* monoclinic TaMo3S6Se2 (space group Pm), +1% (001) biaxial strain: PBE+D3(BJ) (remark: doubtful) density of states within about 0.4 eV of the Fermi level 0.246 states/eV per atom
* Sc4O3S3 (space group P2/m), at 8 GPa: r2SCAN lattice constant a 6.107 Å, lattice constant b 3.297 Å, lattice constant c 7.418 Å, density 3.672 g/cm³, mean distance to the nearest neighbour 2.214 Å, shortest distance from O to its first shell of neighbours 2.065 Å
* ZrTiO4 (space group I-4m2), +1% biaxial strain in the (001) plane: PBEsol+D3(BJ)-ATM lowest optical phonon at the zone centre (negative if imaginary) -166.2 cm⁻¹, mean electronic relative permittivity 5.598, long-wavelength refractive index (mean over directions) 2.366, birefringence (extraordinary less ordinary index) -0.149 [lab value: ZrTiO4 (Pbcn): refractive index 2.2 (film, at 500 nm)]
* HfTaSe4, isolated sheet, +3% in-plane biaxial strain: PBE density of states within about 0.2 eV of the Fermi level 0.441 states/eV per atom, energy relative to the unstrained cell 18.15 meV/atom, mean in-plane stress, positive in tension 2.355 N/m